{"formula": "Zn2ScBaGe2", "sg": "P-3m1, trigonal", "xc": "DFT-PBEsol", "density of states within about 0.2 eV of the Fermi level [states/eV per atom]": 0.459, "shear modulus (Hill average) [GPa]": 38.20, "Young's modulus (Hill average) [GPa]": 94.75, "elastic constant C11 [GPa]": 124.7, "elastic constant C12 [GPa]": 28.19, "elastic constant C13 [GPa]": 43.81}
{"formula": "LaCaCsI6", "sg": "P312, trigonal", "xc": "vdW-DF3-opt1", "remark": "doubtful: it relaxed to a cell whose proportions differ from the given one's by over 8%", "calculated band gap [eV]": 3.51}
{"formula": "CuMg", "sg": "P4/mmm, tetragonal", "case": "using the MgNi cell parameters", "xc": "hybrid DFT (HSE06)", "calculated band gap [eV]": 0.00}
{"formula": "Al2CuAsSe2", "sg": "I-4m2, tetragonal", "xc": "DFT (r2SCAN)", "energy of formation [eV per atom]": -0.70}
{"formula": "AlGa2BAs4", "sg": "R3m, rhombohedral", "xc": "PET-MAD-S 1.6 (machine-learned potential)", "volume [Å³ per atom]": 20.4}
{"formula": "NiCo2W", "sg": "P4/mmm, tetragonal", "xc": "WC", "density of states within about 0.2 eV of the Fermi level [states/eV per atom]": 0.535, "mean Fermi velocity [10⁵ m/s]": 2.341}
{"formula": "InWN3", "sg": "R3c", "xc": "DFT-PBEsol", "calculated band gap [eV]": 1.43}
{"formula": "AuCuZn", "sg": "P3m1", "xc": "DFT-PBEsol", "elastic Debye temperature [K]": 245.6}
{"formula": "InYN2", "sg": "P3m1, trigonal", "xc": "DFT-PBEsol", "remark": "doubtful", "static permittivity": 14.0}
{"formula": "Sr2SCl2", "sg": "P-3m1, trigonal", "xc": "PBEsol+D3(BJ)", "calculated band gap [eV]": 3.71}
{"formula": "BaAuZnGa2", "sg": "I-4m2", "xc": "DFT (r2SCAN)", "lattice constant a [Å]": 4.608, "lattice constant c [Å]": 10.58, "density [g/cm³]": 7.965, "mean distance to the nearest neighbour [Å]": 2.819}
{"formula": "Ga4Ca5SrAs8", "sg": "C2, monoclinic", "xc": "DFT (r2SCAN)", "energy of formation [eV per atom]": -1.02}